Calculated properties

clean W(110) vs. amorphous SiO2 with 4.1 OH/nm², initial uptake of dichlorobis(cyclopentadienyl)hafnium with no inhibitor, under 10 Pa of precursor by transition-state theory on optB88-vdW//r2SCAN+rVV10 (no better than guessing on published processes) (remark: r2SCAN+rVV10 missed its lab check on sticking probabilities; first steps on ideal surfaces, not a film's selectivity; one patch of a glass that a learned potential made; the limits are for a further step that takes 1 s or no time; the reference surface relaxed to a lower form; the slab has a lower form; this approach missed its lab check on selectivity; uptake on SiO2 may be too low; uptake on W(110) may be too high) → minimum log10 ratio of the uptake rate on W(110) to that on SiO2 at 150 °C 0.0, upper bound on log10 of the uptake-rate ratio, W(110) to SiO2, at 150 °C 1.1